Calculations on H_i in a-Ga-Zn-O (Ga:Zn = 1:5) (q = -1, hydroxyl, r(O–Ga) = 1.92 Å, r(O–Zn) = 2.01 Å, r(H···O) = 1.79 Å for the next-nearest O) with r2SCAN (remark: a learned potential made the glass; this method's wavenumbers just missed their lab check) yield a harmonic vibrational frequency of the O-H stretch of 3315 1/cm, an O–H bond length of 0.985 angstrom and a Q_B(H) of 0.61 e. Calculations on interstitial H in amorphous In-Zn oxide (In:Zn = 1:3) (charge +1, as a hydroxyl whose O is bonded to Zn at 2.02 Å, Zn at 2.06 Å, In at 2.20 Å, with the next O 1.84 Å from H) with r2SCAN (remark: a learned potential made the glass; this method's wavenumbers just missed their lab check) yield a harmonic vibrational frequency of the O-H stretch of 3244 1/cm, an O–H bond length of 0.990 angstrom and a Q_B(H) of 0.60 e. With r2SCAN, we obtain for H_i in a-In-Ga-Zn-O (In:Ga:Zn = 1:3:2) (charge +1, hydroxyl O bonded to Ga at 1.97 Å and Zn at 2.00 and 2.08 Å, next O at 1.62 Å from H) (remark: a learned potential made the glass; this method's wavenumbers just missed their lab check) a harmonic vibrational frequency of the O-H stretch of 2782 1/cm, an O–H bond length of 1.013 angstrom and a Q_B(H) of 0.63 e. With r2SCAN, we obtain for H_i in a-In-Sn-Zn-O (In:Sn:Zn = 3:1:2) (charge +1, hydroxyl O bonded to In at 2.16 and 2.36 Å, next O at 2.09 Å from H) (remark: a learned potential made the glass; this method's wavenumbers just missed their lab check) a harmonic vibrational frequency of the O-H stretch of 3538 1/cm, an O–H bond length of 0.978 angstrom and a Q_B(H) of 0.60 e. With r2SCAN, we obtain for low-density amorphous InGaZnO₄ (mass density 5.53 g/cm³) containing an H_i defect (charge state +1, H forms a hydroxyl on an O with three In neighbours (2.15, 2.19, 2.48 Å), nearest other O 2.5 Å from H) (remark: a learned potential made the glass; this method's wavenumbers just missed their lab check) a harmonic vibrational frequency of the O-H stretch of 3772 1/cm, an O–H bond length of 0.964 angstrom and a Q_B(H) of 0.57 e. Calculations on H_i in a-In-Ga-O (In:Ga = 1:2) (q = +1, hydroxyl, r(O–Ga) = 1.92 Å, r(O–In) = 2.10 Å, r(H···O) = 2.31 Å for the next-nearest O) with r2SCAN (remark: a learned potential made the glass; this method's wavenumbers just missed their lab check) yield a harmonic vibrational frequency of the O-H stretch of 3642 1/cm, an O–H bond length of 0.972 angstrom and a Q_B(H) of 0.61 e. With r2SCAN, we obtain for H_i in a-In-Ga-Zn-O (In:Ga:Zn = 1:2:1) (charge -1, hydroxyl O bonded to Ga at 1.96 and 2.22 Å and In at 2.29 Å, next O at 2.1 Å from H) (remark: a learned potential made the glass; this method's wavenumbers just missed their lab check) a harmonic vibrational frequency of the O-H stretch of 3617 1/cm, an O–H bond length of 0.972 angstrom and a Q_B(H) of 0.60 e. With r2SCAN, we obtain for H_i in a-In-Ga-Zn-O (In:Ga:Zn = 1:3:6) (charge +1, hydroxyl O bonded to Ga at 1.85 and 2.04 Å, next O at 1.72 Å from H) (remark: a learned potential made the glass; this method's wavenumbers just missed their lab check) a harmonic vibrational frequency of the O-H stretch of 3334 1/cm, an O–H bond length of 0.982 angstrom and a Q_B(H) of 0.61 e. Calculations on interstitial H in amorphous In-Ga-Zn oxide (In:Ga:Zn = 5:1:6) (charge -1, as a hydroxyl whose O is bonded to Ga at 1.96 Å, In at 2.18 Å, Zn at 2.33 Å, with the next O 2.0 Å from H) with r2SCAN (remark: a learned potential made the glass; this method's wavenumbers just missed their lab check) yield a harmonic vibrational frequency of the O-H stretch of 3522 1/cm, an O–H bond length of 0.974 angstrom and a Q_B(H) of 0.59 e. Calculations on H_i in a-In-Ga-O (In:Ga = 1:5) (q = -1, hydroxyl, r(O–Ga) = 1.95 Å, r(O–In) = 2.20 Å, r(H···O) = 2.23 Å for the next-nearest O) with r2SCAN (remark: a learned potential made the glass; this method's wavenumbers just missed their lab check) yield a harmonic vibrational frequency of the O-H stretch of 3661 1/cm, an O–H bond length of 0.969 angstrom and a Q_B(H) of 0.59 e. With r2SCAN, we obtain for H_i in a-Ga-Zn-O (Ga:Zn = 5:1) (charge -1, hydroxyl O bonded to Ga at 1.90 and 1.97 Å, next O at 2.15 Å from H) (remark: a learned potential made the glass; this method's wavenumbers just missed their lab check) a harmonic vibrational frequency of the O-H stretch of 3685 1/cm, an O–H bond length of 0.968 angstrom and a Q_B(H) of 0.60 e. With r2SCAN, we obtain for H_i in a-Sn-Zn-O (Sn:Zn = 1:2) (total charge +1, hydroxyl with metal–O distances 1.95 Å (Zn), 2.00 Å (Sn), 2.31 Å (Zn), H lying 1.59 Å from the nearest other O) (remark: a learned potential made the glass; this method's wavenumbers just missed their lab check) a harmonic vibrational frequency of the O-H stretch of 2994 1/cm, an O–H bond length of 0.998 angstrom and a Q_B(H) of 0.63 e.